Simulation summary

Crystal  Symmetry  Theory  Bulk modulus [GPa]  experiment
AlMo6Ge  Pm-3, No. 200  PET-OMat-S (machine-learned potential)  222  -
NiTa  P21/m, No. 11  r²SCAN  224  -
AlNi4Ge3  Im-3m, No. 229  GGA-PBEsol  159  -
CuMo3  Cmmm, No. 65  GGA-PBEsol  242  -
RuRhCdSn  F-43m  HISS  197  -
ordered Ti0.75Zr0.25Ru  Pmmm, No. 47  GGA-PBEsol  222  -
Zn2PAt  I-42d, No. 122  PET-MAD-S 1.6+D3(BJ) (machine-learned potential)  45  -
ZnGeSe3  R-3, No. 148  MACE-MPA-0 (machine-learned potential)  27  -
GaCu2TiLa  I-4m2, No. 119  PET-MAD-S 1.6 (machine-learned potential)  90  -
V2Nb  Fd-3m, No. 227  GGA-PBEsol  199  -
CoPt5  P4/mmm  EAM (force field)  269  -
Mg2CdBN3  P63/mmc  PET-OMat-S (machine-learned potential)  95  -
Na3As  Pm-3m, No. 221  GGA-PBEsol  12  Na3As (β): bulk modulus = 35.4 GPa
WReTeSe3  Pmn21  rVV10  44  -
Al2CS  I-42d, No. 122  PET-OMAD-S (machine-learned potential)  113  -
AgRuMo  I4mm, No. 107  GGA-PBEsol  177  -